monoclinic (P21/c) Hf0.5Zr0.5O2 with La on 9.38% of the cation sites and P on 9.38% of the cation sites, stress-free, one quasi-random Hf13Zr13La3P3O64 cell / LDA / one third of the trace of the static dielectric tensor at fixed strain: 20.7 / smallest eigenvalue of the static ε_r tensor at zero strain change: 17.8 / intermediate principal value of the clamped static dielectric tensor: 19.4 / greatest principal value of the static relative permittivity tensor at zero strain change: 24.9
gas-phase dissociation TeCl(OSiMe3)⁻ → TeCl + OSiMe3⁻ / ωB97M-V//ωB97X-D3(BJ) (remark: not checked against measurements) / dissociation energy (T = 0 K): 2.06 eV
Si(100)-(2×1), with one H on each dimer atom, band of the Si-H stretch of SiH bonded to three Si (the highest in wavenumber of 3 such; one mode per cell) at the reacting site after the step Si-H* + Ir(acac)3 → Si-Ir(acac)2* + Hacac, 1.2 nm² cell / rev-vdW-DF2 (remark: not checked against measurements; the product may have lower forms) / out-of-plane IR intensity per cell: 6.7 km/mol
hexagonal La₂O₃ in P3̄m1, trigonal, Ge-on-La substitution next to a Hf-on-La substitution, ground-state structure at each charge state q / r2SCAN (remark: not checked against measurements) / Ω_rel for q = +2 with E_F at the valence-band maximum: -5.9 Å³ / relaxation volume of the defect with charge +2, electron chemical potential at the CBM: -5.3 Å³ / dE_f/dε_∥ ((001) biaxial strain, tension positive, charge state +2, E_F = E_VBM): 426 meV/% / minimum ∂E_form/∂ε over orientations, uniaxial tension along [100] with lateral relaxation, charge state +2, Fermi level at E_v: 80 meV/% / max. dE_f/dε over orientations (uniaxial stress ∥ [100], tensile ε > 0, q = +2, E_F = E_VBM): 82 meV/%